Cs2PbGeCl6 in Fm-3m by SevenNet-0+D3(BJ) (machine-learned potential) => shear modulus (Hill average) 9.73 GPa, Young's modulus (Hill average) 26.01 GPa, highest zone-centre vibration of the computed cell 265.6 cm⁻¹, Poisson's ratio (Hill average) 0.337, longitudinal speed of sound in a polycrystal 3.210 km/s, transverse speed of sound in a polycrystal 1.593 km/s
chalcopyrite copper indium selenide, Cd on the In site, site fraction 1/8 by PET-MAD-S 1.6 (machine-learned potential) => substitution energy 0.2 eV
rhombohedral ScSbSeTe₂ in R3m, #160, two-dimensional crystal, 1-layer slab by r2SCAN+D3(BJ) => formation energy -0.7 eV per atom
orthorhombic NiAg₂Al₅ in Pmm2, #25, (110) facet, thickness t = 11.6 Å by GGA-PBEsol => surface energy 0.8 J/m²
Hf₃S₄Se₂, two-dimensional crystal by PW91 => ionization energy 5.9 eV
rhombohedral GeSiCSn in R3m, #160, (112̄0) facet, thickness t = 7.5 Å by GGA-PBEsol => electron affinity 4.4 eV
tetragonal Ni₃Zn₂Ga in P4/mmm, #123, (110) facet, thickness t = 7.9 Å by GGA-PBE => surface energy 1.4 J/m²
monoclinic Cd₂Zn₂SiGeS₈ in C2/m, #12, Sb on the Ge site, site fraction 1/4 by GGA-PBE (remark: doubtful: the moment doesn't fit the electron count, so bands are partly filled on this k-mesh) => net spin moment of the cell 0.750 μB, largest spin moment on one atom 0.091 μB
tetragonal Te₅Se₃ in I4/mmm, #139 by PET-OMAD-S (machine-learned potential) => formation energy 0.0 eV per atom
hexagonal InScO₃ in P6₃/mmc, #194 by GGA-PBE => computed band gap 2.2 eV
MgCd₂Zn₃O₆, slab model of the (101̄0) surface, ~10 Å slab cut parallel to the {11-20} planes of the hexagonal parent structure by HSE06@PBE => ionization energy 7.2 eV
Hg3Zn3Se5Te in P3m1, neutral Hg vacancy (next to 1 Se and 3 Te), 36-atom cell, from the pure elements by GGA-PBEsol => formation energy 0.3 eV